Formula  Symmetry  System  Method  Remark  Density of states within about 0.2 eV of the Fermi level [states/eV per atom]
Hf2HgN2  P4mm  on the lattice of Ti2HgN2  PBEsol  doubtful: it relaxed to a cell whose proportions differ from the given one's by over 8%  0.274